Computed values

According to RPBE//rev-vdW-DF2, CH2C(ads) on NbSi2(10-12) with Si termination (remark: the same calculation in rev-vdW-DF2 missed its lab check) has an E_f (vs. CH4(g), H2(g)) of 2.59 eV.
According to DD-PBE0, Cl interstitial in amorphous In-Ga-Zn-O (In:Ga:Zn = 1:4:1) (site mean, EF set to the CBM, μ = ½E(Cl2)) (remark: a learned potential made the glass; not checked against measurements) has a defect formation energy E^f[X^q] for q = -1 of -1.36 eV.
At the RPBE//rev-vdW-DF2 level, the CH2CCHC(CH2)O adsorbate on Mo(111) (remark: the same calculation in rev-vdW-DF2 missed its lab check) shows a ΔE_form with CH4, H2O and H2 gases as the energy reference of 5.26 eV.
According to rev-vdW-DF2, Al(CH3)2 on Al-terminated theta-phase CuAl2(001) with a preadsorbed copper density of 21.9 × 10¹⁴ atoms/cm² (in-plane cell area 1.46 nm²) (remark: this method missed its lab check on clean surfaces; the surface itself rearranges; the layer rearranges into a lower form than its reference; an adsorbed state may be short-lived; the layer has a lower arrangement that the search missed; the layer is metastable) has an E_f [reference phases: Al(s), CH4(g), H2(g)] of -0.07 eV and a weakening of adsorption relative to the clean surface (positive if weaker) of -0.85 eV.
At the DD-PBE0 level, the Cl_O defect in a-In-Ga-Zn-O with a cation ratio of In:Ga:Zn = 3:1:1 (O site originally coordinated by Ga (1.87 Å) and three In (2.18, 2.25, 2.30 Å), EF at the CBM, referenced to ½Cl2 and ½O2) (remark: a learned potential made the glass; not checked against measurements; one site in one model) shows a defect formation energy E^f[X^q] for q = +1 of 2.89 eV.
At the RPBE//rev-vdW-DF2 level, Si-terminated hexagonal MoSi2(10-11) with adsorbed CHC(CH)CH (remark: the same calculation in rev-vdW-DF2 missed its lab check) shows an E_f (vs. CH4(g), H2(g)) of 5.47 eV.
According to r2SCAN+rVV10//rev-vdW-DF2, SiH3 adsorbed on the CO-precovered Si-terminated CoSi2(111) surface (3.6 CO/nm²) (in-plane cell area 1.12 nm²) (remark: the same calculation in rev-vdW-DF2 missed its lab check on clean surfaces) has an E_f (vs. SiH4(g), H2(g)) of -0.72 eV and a weakening of adsorption relative to the clean surface (positive if weaker) of 0.29 eV.
According to RPBE//rev-vdW-DF2, the CH2CHCCH2 adsorbate on Ir(211) (remark: the same calculation in rev-vdW-DF2 missed its lab check) has an E_f (vs. CH4(g), H2(g)) of 3.82 eV.
At the HISS level, O-vacancy defect near the interface of an amorphous Al2O3 film on amorphous InGaZnO4 (0.4 Å from interface 2 in a-Al2O3, coordinated by 2 Al and 2 In, EF at the a-InGaZnO4 VBM, chemical potential referenced to O2 molecules) (remark: one site in one model; not checked against measurements) shows an E^f (q = +1) of 2.20 eV and an E^f (q = 0) of 5.28 eV.
According to optB88-vdW//rev-vdW-DF2, Cp adsorbed on Rh(111) precovered with 3.0 I per nm² (1.01 nm² cell) (remark: the same calculation in rev-vdW-DF2 missed its lab check on clean surfaces) has an E_f (vs. CH4(g), H2(g)) of 3.80 eV and a weakening of adsorption relative to the clean surface (positive if weaker) of 0.10 eV.
According to HSE06 (relaxed in HSE06), fluorine interstitial (F_i) in amorphous Ga-Zn oxide with Ga:Zn = 1:2 (fluoride site in the -1 state, F bound to 3 Zn (2.03, 2.04, 2.20 Å), EF at the CB edge, vs. ½F2) (remark: a learned potential made the glass; not checked against measurements; one site in one model) has a defect formation energy E^f[X^q] for q = -1 of -3.84 eV.
According to optB88-vdW//rev-vdW-DF2, CH3NCH adsorbed on Mo/N-terminated β-Mo2N(001) (remark: the same calculation in rev-vdW-DF2 missed its lab check) has a ΔE_form with CH4, NH3 and H2 gases as the energy reference of 1.00 eV.
At the optB88-vdW//rev-vdW-DF2 level, CH2CCHCCH2 adsorbed on Ni/Si-terminated NiSi(010) (axes b < a < c) (remark: the same calculation in rev-vdW-DF2 missed its lab check) shows an E_f (vs. CH4(g), H2(g)) of 4.32 eV.
At the r2SCAN+rVV10//rev-vdW-DF2 level, the CH3CHC adsorbate on Ru(10-11) (remark: the same calculation in rev-vdW-DF2 missed its lab check) shows an E_f (vs. CH4(g), H2(g)) of 1.79 eV.
According to optB88-vdW//rev-vdW-DF2, Hf(NH2)Br adsorbed on Hf/N-terminated HfN(100) (remark: the same calculation in rev-vdW-DF2 missed its lab check; the program warned about an electronic state) has a ΔEf [Hf(s), HBr(g), NH3(g), H2(g) reference] of -3.69 eV.
At the HSE06 hybrid DFT level, O_i in amorphous InGaZnO4 (site forming a peroxide in charge state 0, one O bonded to Ga (1.91 Å) and In (2.63 Å), the other to two In (2.17 and 2.24 Å), Fermi level at the CBM, relative to ½O2) (remark: a learned potential made the glass; not checked against measurements, and a related check on crystals missed; one site in one model) shows a defect formation energy E^f[X^q] for q = 0 of 0.74 eV.